Calculated properties

With PBE, we obtain for Ga3 Sr1 (space group Pm3̄m) a GH of 26.55 GPa, a Young's modulus (Voigt–Reuss–Hill average) of 64.53 GPa, an elastic constant C11 of 66.28 GPa, an elastic constant C12 of 23.53 GPa, an elastic constant C44 of 30.69 GPa and a Poisson's ratio νH in the Hill approximation of 0.215.
With GFN1-xTB (tight binding), we obtain for Al1 Ga1 In1 P3 (space group Cc) a GH of 34.43 GPa, a Young's modulus (Voigt–Reuss–Hill average) of 89.07 GPa, a highest Γ-point phonon frequency of the simulation cell of 404.6 cm⁻¹ and an E_rel (reference: Cm ordering, 71% unlike pairs) of -2.207 meV atom⁻¹.